DFT results

compound  symmetry  functional  remark  result
AgLa₃N₃  #123  r2SCAN+SOC  -  average DOS within approximately ±0.2 eV of the Fermi level 0.300 states/eV per atom
TiSnSe4  P-3m1  rev-vdW-DF2  without LO-TO splitting  highest Γ-point phonon frequency 259 1/cm
CdSbO₂F  #11  HSE06+D3(BJ)  -  ΔE_f -1.57 eV/atom
GaIn₂Zn₃Pd₃Rh₃  #35  HSE06  -  average DOS within approximately ±0.4 eV of the Fermi level 0.264 states/eV per atom